According to r²SCAN, Y2Se3S in Pc has a shear modulus of elasticity of 40 GPa and a Young modulus of 103 GPa. According to GGA-PBE, alpha-NaOH has a shear modulus of elasticity of 14.4 GPa and a Young modulus of 35 GPa. According to r²SCAN+rVV10, RbNa₃Pt₂C₄ in C2 has a shear modulus of elasticity of 22 GPa and a Young modulus of 57 GPa. According to r²SCAN, Ca₂HgTeO₆ in P2₁ (no spin) has a shear modulus of elasticity of 62 GPa and a Young modulus of 161 GPa. At the r²SCAN level, LiYPb in P63mc shows a shear modulus of elasticity of 45 GPa and a Young modulus of 105 GPa. According to r²SCAN, Gd₄AuBi₃ in Pm3̄m has a shear modulus of elasticity of 28 GPa and a Young modulus of 72 GPa. According to GGA-PBE, C15 NbBe₂ has a shear modulus of elasticity of 104 GPa and a Young modulus of 254 GPa. At the r²SCAN level, Zr₃Cd₂B₄ in P3̄m1 shows a shear modulus of elasticity of 70.6 GPa and a Young modulus of 181 GPa. At the r²SCAN level, KAl(BO3)F in P321 shows a shear modulus of elasticity of 26 GPa and a Young modulus of 64 GPa. At the GGA-PBE level, Hf₂BSe MAX phase shows a shear modulus of elasticity of 100 GPa and a Young modulus of 243 GPa. According to r²SCAN, ScMgGe in P4/nmm has a shear modulus of elasticity of 51 GPa and a Young modulus of 125 GPa. At the r²SCAN level, YTiSi in P4/nmm shows a shear modulus of elasticity of 61 GPa and a Young modulus of 149 GPa. According to r²SCAN+rVV10, Ho₅O₅Br₃Cl₂ in R3̄m has a shear modulus of elasticity of 22 GPa and a Young modulus of 57 GPa. According to r²SCAN, YNi4Si in Cmmm has a shear modulus of elasticity of 78.7 GPa and a Young modulus of 205 GPa. At the r²SCAN level, B₂C₂N in R3̄m shows a shear modulus of elasticity of 301.7 GPa and a Young modulus of 705 GPa. According to r²SCAN, Na3Ru4P4 in I4/mmm has a shear modulus of elasticity of 56 GPa and a Young modulus of 141 GPa. According to r²SCAN, Pb₃SnTe₄ in P4/mmm has a shear modulus of elasticity of 27.2 GPa and a Young modulus of 67 GPa. At the r²SCAN+rVV10 level, KNd(SO4)2 in P-1 shows a shear modulus of elasticity of 30 GPa and a Young modulus of 77 GPa. According to r²SCAN+rVV10, BaMgGe in P4/nmm has a shear modulus of elasticity of 25 GPa and a Young modulus of 62 GPa. According to r²SCAN, NaMgAlO₃ in C2/m has a shear modulus of elasticity of 118.2 GPa and a Young modulus of 283 GPa. At the r²SCAN+U level, FeAsO4 in P21/c shows a shear modulus of elasticity of 126 GPa and a Young modulus of 317 GPa. According to r²SCAN+rVV10, EuBi₃O₄Cl₃ in I4mm has a shear modulus of elasticity of 32.7 GPa and a Young modulus of 84 GPa. According to r²SCAN+rVV10, K₂TiN₂ in Ibam (no spin) has a shear modulus of elasticity of 20 GPa and a Young modulus of 54 GPa. According to r²SCAN, Li₂EuYbSb₂ in Pmn2₁ has a shear modulus of elasticity of 30.7 GPa and a Young modulus of 73 GPa. According to r²SCAN+rVV10, Mg₂CdSb₂ in P3m1 has a shear modulus of elasticity of 20 GPa and a Young modulus of 53 GPa. At the r²SCAN level, Hf₂Mo₃Os in P6₃/mmc shows a shear modulus of elasticity of 72 GPa and a Young modulus of 195 GPa. At the r²SCAN+rVV10 level, Ag₂SrO₂ in I4₁/amd shows a shear modulus of elasticity of 25 GPa and a Young modulus of 69 GPa. At the r²SCAN level, K₂GeF₆ in P3̄m1 shows a shear modulus of elasticity of 16 GPa and a Young modulus of 43 GPa. At the r²SCAN+rVV10 level, Tl₂Hg₃S₄ in C2/c shows a shear modulus of elasticity of 12 GPa and a Young modulus of 33 GPa. At the GGA-PBE level, BaNdCo₂O₆ in P4/mmm shows a shear modulus of elasticity of 66 GPa and a Young modulus of 174 GPa. According to r²SCAN, ThAu₂ in P6/mmm has a shear modulus of elasticity of 34 GPa and a Young modulus of 93 GPa. At the r²SCAN level, CsTe₂O₆ in R3̄m shows a shear modulus of elasticity of 74 GPa and a Young modulus of 183 GPa.